Simulation summary

[DFT (r2SCAN)] amorphous 2:2:1 indium-gallium-zinc oxide, O atom (bonded to 2 In and 1 Ga; 1.91 Å from the defect) at interstitial H (charge +1; as a hydroxyl; nearest metals In at 2.6 Å, Ga at 2.6 Å, In at 2.7 Å, Ga at 2.7 Å and Ga at 3.0 Å) (remark: such values missed their lab check; a learned potential made the glass): ¹⁷O quadrupole coupling constant (C_Q) = 3.33 MHz, asymmetry η_Q of the quadrupole coupling tensor = 0.81